{"compound": "LaYAl2O6", "space_group": "#31", "method": "r²SCAN", "computed band gap [eV]": 5.19}